First-principles data

With r2SCAN meta-GGA, we obtain for MgAlGaSnAs$_{4}$ in I-4 (at 2 GPa) (remark: without LO-TO splitting) a top zone-centre optical mode of 347 cm⁻¹.

With vdW-DF-C09, we obtain for Hg$_{2}$SnGeP$_{4}$ in I-4 (remark: without LO-TO splitting) a top zone-centre optical mode of 358 cm⁻¹.

Calculations on Sc$_{2}$LaCu in P4mm with PET-OMat-S (machine-learned potential) (remark: without LO-TO splitting) yield a top zone-centre optical mode of 192 cm⁻¹.

With DFT (PBEsol), we obtain for LiNbCu$_{4}$ in F-43m (remark: without LO-TO splitting) a top zone-centre optical mode of 373 cm⁻¹.

Calculations on Y$_{3}$InN in Pm-3m (+0.75% biaxial strain in the (001) plane) with HSE06 hybrid DFT (remark: without LO-TO splitting) yield a top zone-centre optical mode of 413 cm⁻¹.

With r2SCAN meta-GGA, we obtain for Re2CoGa in F-43m (on the lattice of Mn2CoGa) (remark: without LO-TO splitting) a top zone-centre optical mode of 246 cm⁻¹.

With DFT (PBEsol), we obtain for ScZrSi2As2 in P4mm (remark: without LO-TO splitting) a top zone-centre optical mode of 308 cm⁻¹.

With r2SCAN meta-GGA, we obtain for Pb$_{2}$Zn$_{2}$STe$_{2}$Se in Pm (remark: without LO-TO splitting) a top zone-centre optical mode of 270 cm⁻¹.